{"formula": "PdRuF6", "sg": "R-3", "xc": "r²SCAN", "remark": "doubtful: the run may have ended in a false, metastable or unconverged electronic or spin state", "net magnetic moment μ [μB/atom]": 0.17}